Calculated properties

Cu4TiSe4 (I-42m) by r²SCAN => ion-clamped dielectric constant 9.78, lattice contribution to the static dielectric constant 0.92, index of refraction (n) 3.13, birefringence Δn 0.035, reflectance in the transparent region below the gap 0.266, electronic contribution to the polarizability 31.6 Å³ per formula unit
Ca(OH)2 (C2/c), hole carriers by r2SCAN + SOC => 600 K Seebeck coefficient when doped to 1e+18 carriers per cubic centimeter 790 μV K⁻¹, 600 K Seebeck coefficient when doped to 1e+19 carriers per cubic centimeter 592 μV K⁻¹, 600 K Seebeck coefficient when doped to 1e+20 carriers per cubic centimeter 395 μV K⁻¹, 600 K Seebeck coefficient when doped to 1e+21 carriers per cubic centimeter 210 μV K⁻¹
Cu(HSeO3)2 (P2_1/c) by r2SCAN and HSE06 => highest polar LO phonon frequency 3160 cm⁻¹
TiFeRuSi (F-43m) by r²SCAN (remark: signs depend on the cell's orientation) => Pockels tensor component r41 (electronic part) -0.34 pm/V